First-principles data

Task: estimate the ωB97M-V//r2SCAN+rVV10 result for the etch reaction AgCl(s) + pyridine(g) → AgCl(py)(g) (py = pyridine) of solid AgCl in Fm-3m (remark: only r2SCAN+rVV10 has a lab check's verdict).
Answer: overall reaction energy, normalised to the number of atoms removed 1.03 eV

Q: What does r2SCAN ΔSCF on HSE06 geometries give for a Ga atom (bonded to 4 O at 1.81 to 1.91 Å; 3.0 Å from the defect's centre; 2.1 Å into the amorphous In3GaZn2O8 from the interface) at an O vacancy (charge +2; 0.6 Å into the amorphous In3GaZn2O8 from the interface) in a stack of non-crystalline Al$_2$O$_3$ layer over a non-crystalline In$_3$GaZn$_2$O$_8$ underlayer (remark: atoms' shifts narrowly missed their lab check; one small model of the interface; includes a wider rearrangement of the stack; atoms move off their sites)?
A: The ΔBE(Ga 2p) vs. the interior mean of defect-free amorphous In$_3$GaZn$_2$O$_8$ is 0.47 eV.

Task: estimate the HSE06 result for Sc$_\text{Ge}$ in rutile germanium(IV) oxide in P4$_2$/mnm, No. 136 (most stable configuration of each charge state) (remark: not checked against measurements).
Answer: lowest principal value of the elastic dipole tensor for q = -1, E$_F$ = E$_{VBM}$ (positive = expansive) 8.2 eV, intermediate principal component of the defect elastic dipole in charge state -1, Fermi energy at the valence-band maximum, positive for a defect that expands the host 17.6 eV and P$_1$ in the -1 charge state for E$_F$ = E$_v$ (elastic dipole principal values ordered P$_1$ ≥ P$_2$ ≥ P$_3$, positive for dilatation of the crystal) 18.5 eV

Q: What does r²SCAN give for the nearest metal to an H on metal at an O vacancy holding one H (charge -1; with two electrons trapped on metals) in In-Zn-O in the amorphous phase (In:Zn at. ratio 1:5) (remark: such values missed their lab check; a learned potential made the glass; most sites may ionize in a larger cell; some sites include a lasting rearrangement of the glass; most sites are probably less stable than at charge +1)?
A: The mean absolute ⁶⁷Zn quadrupolar coupling constant C_Q over 16 sites where that atom is Zn is 17.4 MHz, the minimum absolute nuclear quadrupole coupling constant C_Q of zinc-67 among 16 sites where that atom is zinc is 8.6 MHz, the maximum absolute nuclear quadrupole coupling constant C_Q of zinc-67 among 16 sites where that atom is zinc is 36.0 MHz and the SD (1σ) of abs(C_Q) for ⁶⁷Zn over 16 Zn sites is 8.3 MHz.

Task: estimate the r²SCAN result for a nearest-neighbor Se$_\text{As}$–Va$_\text{Ga}$ pair in GaAs (gallium monoarsenide) (most stable configuration of each charge state).
Answer: relaxation volume in charge state -2 with the Fermi level at the valence band maximum -12.7 Å³, trace of the relaxation volume tensor for q = -2, E$_F$ at the CBM -48.1 Å³, slope of defect formation energy vs. (001) biaxial tensile strain, charge state -2, Fermi level at VBM 66 meV/%, dE_f/dε for uniaxial stress ∥ [110] (ε > 0 in tension, q = -2, E$_F$ = E$_{VBM}$, min. over orientations) 31 meV/% and maximum strain derivative of the defect formation energy over orientations, uniaxial tension along [110], charge state -2, Fermi level at the VBM 34 meV/%

Q: What does HSE06 ΔSCF give for an In atom (bonded to 5 O at 2.11 to 2.41 Å and 1 Cl at 2.58 Å; bonded to the added Cl; 0.4 Å into the amorphous Al2O3 from the interface) at an O vacancy with added Cl (charge +1; 2.1 Å into the amorphous Al2O3 from the interface) in a stack of non-crystalline Al$_2$O$_3$ layer over a non-crystalline InGaZnO$_4$ underlayer (remark: atoms' shifts narrowly missed their lab check; one small model of the interface; includes a wider rearrangement of the stack; the band offset between the layers probably has the wrong sign)?
A: The ΔBE(In 3d) vs. the interior mean of defect-free amorphous InGaZnO$_4$ is 0.87 eV.

Q: What does HSE06-D3(BJ)//r2SCAN+rVV10 give for the etch step (*Si)Si(OH)3 + H2O2(g) → *Si(OH) + Si(OH)4(g) (H2O2 breaking the last Si-Si back bond; once the site has reacted with 2 H2O) on Si(110), with one H on each top Si atom (1.25 nm² cell) (remark: not checked against measurements)?
A: The energy change on adsorption of the intact reactant (negative if bound) is -0.51 eV.

Task: estimate the rev-vdW-DF2//r2SCAN+rVV10 result for SiH$_3$(NiPr$_2$) on wurtzite ZnO(0001) hydroxylated with 5.6 bridging OH per square nanometre (coverage 0.92 per nm², reacted: split into SiC6H16N (on O) and H (on Zn), 1 Si-H bond opened) (remark: not checked against measurements; the slab has an unscreened polarization field; other products may be lower).
Answer: reaction energy for chemisorption from the gas, with reaction at the surface (negative = exothermic) -1.88 eV

Task: estimate the harmonic transition-state theory on r2SCAN+rVV10//rev-vdW-DF2 result for the reaction TiCl4* → TiCl3* + Cl* on Al-terminated γ-TiAl(110) precovered with 8.8 Cl per nm² (1.37 nm² cell) (remark: the same calculation in rev-vdW-DF2 missed its lab check on clean surfaces' barriers; the layer has a lower arrangement that the search missed; the surface itself rearranges; the energy of spin polarization is rev-vdW-DF2's; the layer rearranges into a higher form than its reference, and a lower one may exist; the search may have missed a lower arrangement of the layer; may include a further rebuilding of the surface; the layer is metastable; only an estimate, as no saddle converged; the slab's lower magnetic state isn't used; may be too fast, as any rise to the separated fragments isn't counted).
Answer: base-10 logarithm of the reaction probability per incident gas molecule at 300 °C, if not blocked by the layer -22.0

Q: What does ωB97X-D3(BJ) give for the gas-phase ligand exchange Al(CH3)2Cl + SiF4 → Al(CH3)ClF + SiF3CH3?
A: The reaction entropy change ΔS at 298 K and a pressure of 1 bar is 11.2 J/(mol K) and the ΔZPVE from reactants to products is 2.6 kJ mol⁻¹.

Task: estimate the PBEsol on HSE06 geometries result for a nearest-neighbor As$_\text{N}$–Ca$_\text{Ga}$ pair in GaN (gallium mononitride) (charge 0, spin 1/2, about C3v symmetry, nucleus: N with 3 Ga at 1.88 to 1.91 Å and 1 Ca at 2.19 Å, 3.52 Å from the atom with the most spin, mean of 3 alike).
Answer: ¹⁴N Fermi contact hyperfine constant 1.17 MHz, nitrogen-14 anisotropic hyperfine parameter (A∥ − a)/2 1.59 MHz, ¹⁴N nuclear quadrupole coupling constant -2.81 MHz and Voronoi spin population of the atom 0.031 electrons

Q: What does harmonic transition-state theory on r2SCAN+rVV10//rev-vdW-DF2 give for the reaction Ir(hfac)(CO)2* + H* → Ir(CO)2* + Hhfac* on Ir(211) (Hhfac: hexafluoroacetylacetone (enol), hfac: hexafluoroacetylacetonate) (remark: the same calculation in rev-vdW-DF2 missed its lab check on barriers; the path may rise further; only an estimate, as no saddle converged)?
A: The log10 of the forward rate constant in site⁻¹ s⁻¹ at 200 °C and unit coverages is -1.4, the log10 of the forward rate constant in site⁻¹ s⁻¹ at 300 °C and unit coverages is 1.2, the log10 of the forward rate constant in site⁻¹ s⁻¹ at 400 °C and unit coverages is 3.1 and the log10 of the reverse reaction rate per site in s⁻¹ at unit coverages and 300 °C is -0.6.

Q: What does LAK on r2SCAN geometries give for an O atom (neighbours Ga at 1.83 Å (which has 4 O), Ga at 1.90 Å (3 O), Zn at 2.09 Å (4 O); 2.79 Å from the defect) at interstitial H (charge -1; as H on metal; nearest metals Ga at 1.6 Å, Ga at 2.7 Å, Zn at 3.0 Å, Zn at 3.0 Å and Ga at 3.1 Å) in Ga-Zn-O in the amorphous phase (Ga:Zn at. ratio 2:1) (remark: such values missed their lab check; a learned potential made the glass; usually not the lowest form at this charge)?
A: The oxygen-17 quadrupolar coupling C_Q is 5.01 MHz and the quadrupolar asymmetry is 0.75.

Q: What does HSE06 on r2SCAN geometries give for an O atom (bonded to 4 In; 3.49 Å from the defect) at an O vacancy with one H 2.1 Å away (charge -1; as H on metal; the missing O was bonded to 3 In; the metals nearest to the vacant site are In at 1.7 Å, In at 1.8 Å, In at 2.2 Å, In at 3.6 Å and In at 3.9 Å) in In-Zn-O in the amorphous phase (In:Zn at. ratio 5:1) (remark: such values missed their lab check; a learned potential made the glass; the structure isn't a minimum in HSE06; metals trap two of the electrons, and in HSE06 such forms are almost never as stable as charge +1)?
A: The oxygen-17 quadrupolar coupling C_Q is 3.29 MHz.

Q: What does r²SCAN give for a Zn atom (bonded to 4 O; 2.69 Å from the defect) at interstitial H (charge +1; as a hydroxyl; nearest metals Ga at 2.4 Å, Zn at 2.6 Å, Zn at 2.6 Å, Ga at 2.6 Å and Zn at 2.7 Å) in Ga-Zn-O in the amorphous phase (Ga:Zn at. ratio 1:1) (remark: not checked against measurements; a learned potential made the glass; without the cell's charged background, about 0.2 eV higher per unit of positive charge; with the core hole its sign may differ)?
A: The initial-state Zn 1s core-level shift (CLS) from the mean Zn binding energy in the defect-free film is 0.20 eV and the ΔE$_B$(Zn 1s, initial state) with respect to the same site in the defect-free cell is 0.06 eV.

Q: What does LAK on r2SCAN geometries give for the P63mc phase of ZnO incorporating 1.2×10²¹ Ce atoms per cm³ in place of 2.78% of its Zn atoms (periodic charge-neutral dopants, lattice of the undoped crystal from r2SCAN, site point group m, no spin-orbit coupling) (remark: not checked against measurements; another form is close in energy, and other methods may prefer it)?
A: The mean energy of the minority-spin Ce f level in the conduction band (above the valence band edge) is 4.91 eV, the bottom of the minority-spin Ce f level in the conduction band (above the valence band edge) is 4.30 eV, the top of the minority-spin Ce f level in the conduction band (above the valence band edge) is 6.21 eV, the filling of the minority-spin Ce f level in the conduction band is 0.0 % and the share on Ce of the minority-spin Ce f level in the conduction band is 75 %.

Q: What does rev-vdW-DF2 give for the reaction Ni(EtCp)2* → Ni(cyclo[C(CHCH3)CHCHCHCH])(EtCp)* + H* on Al/Ni-terminated NiAl(110) precovered with 1.8 CH3CH(CH2)CH3 per nm² (periodic surface cell of 1.64 square nanometres)?
A: The breaking C-H bond distance at the TS is 1.78 Å, the imaginary frequency of the transition state (magnitude, rigid slab) is 247 1/cm, the transition-state net Bader charge of the adsorbate is -0.25 e and the zero-point energy correction to the forward activation energy is -0.18 eV.

Q: What does r2SCAN-D4//ωB97X-D3(BJ) give for the reactant complex of the gas-phase protolysis MoOCl3 + H2O2 → MoO(OOH)Cl2 + HCl (doublet) (remark: not checked against measurements)?
A: The H(298 K) − ΣH(free reactants, 298 K) is -84.2 kJ mol⁻¹.

Task: estimate the BEEF-vdW on rescaled rev-vdW-DF2 geometries result for the atomic C adsorbate on the NiSi (010) facet terminated by both Ni and Si (axes b < a < c, 1.7 C atoms/nm², most stable site) (remark: the same calculation in rev-vdW-DF2 missed its lab check on pure metals).
Answer: chemisorption energy of C for μ_C = E(CH$_4$) − 2 E(H$_2$) (gas-phase references, negative if exothermic) 1.82 eV

Q: What does ωB97X-D3(BJ) give for gaseous NbCl5(py) (name: pentachloro(pyridine)niobium)?
A: The zero-point vibrational energy (ZPVE) is 2.703 eV.

Q: What does PBEsol + Kubo-Greenwood give for a random distribution of Co on the Cu sublattice of Cu (copper) in Fm-3m, No. 225 (defect-to-lattice-site ratio 12.0:100, initial spin moments aligned parallel, no thermal displacements, directional average) (remark: functionals differ widely on it; from only two cells)?
A: The spin-resolved residual resistivity for spin aligned with the starting magnetization is 7.6 μΩ-cm and the spin-down residual resistivity (spin antiparallel to the initial moments) is 240 μΩ-cm.

Q: What does r2SCAN on r2SCAN+rVV10 geometries give for a C atom (in C12H33N4Zr; bonded to 3 H and N; one of 4 alike) of reacted Zr(NEtMe)4 (turned into C12H33N4Zr (with H from the slab, on O)) on a-Al$_2$O$_3$ (7.2 OH/nm²) (at a coverage of 0.45/nm²) (remark: one small patch, and a learned potential made the glass; the surface is metastable, as it has a lower form; other products may be lower)?
A: The ground-state Bader charge of C is 0.36 e, the Bader charge on C in the core-hole state, including the charge of the hole is -0.75 e, the core-hole-induced increase in the adsorbate's Bader electron count (overestimates CT) is 0.07 and the max–min spread in initial-state C 1s chemical shifts among like atoms is 0.23 eV.

Task: estimate the HSE06 result for N on O's site with added F near the interface of amorphous HfO2 on amorphous In2O3 (5.5 Å into the amorphous In2O3 from interface 1) (remark: one site in one model; its depth differs with its charge).
Answer: total spin moment in charge state +5 1 μ_B and largest atomic Hirshfeld spin population, on N, charge state +5 0.45 μ_B

Q: What does r2SCAN + harmonic transition-state theory give for an additional F atom in a-W$_4$N (average over structural realizations, tunnelling omitted) (remark: not checked against measurements; a most stable site has a host atom moved to another place, and a lower one may have been missed; an unconverged hop may be higher; the glass itself settled at a site, which makes this unsure; a cell of the glass isn't fully settled; the settled glass's own saddles weren't calculated, which makes the barrier unsure; for H in metallic glasses such barriers are mostly above the measured ones; a learned potential made the glass; may be off by several orders of magnitude)?
A: The diffusion coefficient at 25 °C as log₁₀(D/(m²/s)) is -48.7, the diffusion coefficient at 100 °C as log₁₀(D/(m²/s)) is -40.3 and the diffusion coefficient at 400 °C as log₁₀(D/(m²/s)) is -25.3.

Task: estimate the PBEsol result for boron diffusion along the CSL heterointerface of Ru(0001) and N-terminated TiN(111) (16:13 supercell match, relative rotation 13.9°, with the strain (0.3% and 0.3%) applied to TiN) (remark: the same calculation in r2SCAN missed its lab check; an idealized interface).
Answer: activation energy Q for diffusion parallel to [2-1-10], incl. any defect formation 1.96 eV, activation energy Q for diffusion parallel to [01-10], incl. any defect formation 1.96 eV, minimum activation energy over directions, referenced to bulk diffusion 0.15 eV and activation enthalpy of s·δ·D$_{gb}$ relative to volume diffusion, lowest-energy direction -1.01 eV

Task: estimate the HSE06 result for a nearest-neighbor Mg$_\text{C}$–H$_\text{i}$ pair in C (carbon) in Fd-3m, No. 227 (charge 0, spin 1/2, about Cs symmetry, nucleus: Mg with 1 H at 1.56 Å and 10 C at 1.80 to 2.49 Å, part of the defect, 1.8 Å from the atom with the most spin) (remark: the isotropic part lacks core polarization).
Answer: smallest-magnitude principal value of the ²⁵Mg hyperfine tensor 0.73 MHz, principal value of A(²⁵Mg) with the second-largest magnitude 22.9 MHz and principal value of A(²⁵Mg) with the greatest magnitude 23.2 MHz

Q: What does HSE06 give for a nearest-neighbor Si$_\text{La}$–Y$_\text{La}$ pair in A-type lanthanum sesquioxide (charge 0, spin 1/2, about Cs symmetry, nucleus: La with 7 O at 2.37 to 2.75 Å, 7.0 Å from the atom with the most spin) (remark: this charge is never the stable one; the isotropic part lacks core polarization)?
A: The isotropic hyperfine constant a$_{iso}$ of ¹³⁹La is 12.2 MHz and the b(¹³⁹La) (A∥ = a$_{iso}$ + 2b) is -0.26 MHz.

Task: estimate the r²SCAN result for P on a Si site at the Si-terminated CoSi$_2$(111)/bcc Ta(110) coincidence interface (most strongly compressed Si site, area per solute 1.22 nm², surface cells matched 5:8, θ = 24.7°, ε(Ta) = 0.5% and -1.5%) (remark: not checked against measurements; an idealized interface, with no sites tried inside the Ta).
Answer: E$_{seg}$ relative to a substitutional site in bulk CoSi$_2$ (negative if bound) 0.10 eV

Q: What does harmonic transition-state theory on RPBE//rev-vdW-DF2 give for CHOH* → HCO* + H* over the clean Al-terminated D023-ZrAl$_3$(110) surface?
A: The log10 of the rate constant of the forward reaction in s⁻¹ at 200 °C is 3.5, the log10 of the rate constant of the forward reaction in s⁻¹ at 300 °C is 4.9, the log10 of the rate constant of the forward reaction in s⁻¹ at 400 °C is 6.0 and the log10 of the reverse reaction rate per site in s⁻¹ at unit coverages and 300 °C is 1.3.

Task: estimate the ωB97M(2) with measured sublimation enthalpies result for the reaction Rh(acac)(cod)(g) + 1/2 CH3OH(g) → Rh(s) + cod(g) + Hacac(g) + 1/2 HCHO(g) (Hacac: acetylacetone (enol), acac: acetylacetonate, cod: 1,5-cyclooctadiene) (remark: the same calculation in ωB97M-V missed its lab check).
Answer: enthalpy of reaction at 298 K 0.58 eV

Task: estimate the RPBE on r2SCAN geometries result for In diffusing by the vacancy mechanism in TiSi$_2$ (titanium disilicide) in Cmcm, No. 63 (substituting for Si, with an Si vacancy partner, cell setting a < c < b, rich conditions bounded by the elemental phases or by spontaneous vacancy formation, other compounds neglected) (remark: the same calculation in r2SCAN missed its lab check; diffusion in real samples may be far faster).
Answer: activation energy for diffusion including vacancy formation in the titanium-rich limit 0.57 eV and activation energy for diffusion including vacancy formation in the silicon-rich limit 1.26 eV

Task: estimate the HSE06 on r2SCAN+rVV10 geometries result for Sr/Nb co-doped tetragonal Hf$_{0.5}$Zr$_{0.5}$O$_2$ (P42/nmc) with 6.25% Sr and 12.5% Nb on the cation sites (no applied stress, one SQS realization with cell contents Hf$_{13}$Zr$_{13}$Nb$_4$Sr$_2$O$_{64}$) (remark: not checked against measurements; the tetragonal cell is distorted, and is tetragonal only on average).
Answer: calculated band gap (counting any defect levels) 4.79 eV